Calculated properties

According to PBEsol, Si: silicon with 1 B added and 3 Si removed, structure 76d9ac has an E_rel (start = 0) of -1.61 eV.

At the PBEsol level, HfO2: monoclinic HfO2 with 2 Ti and 2 H added, and 2 Hf removed, structure 10733d shows an E_rel (start = 0) of -0.91 eV.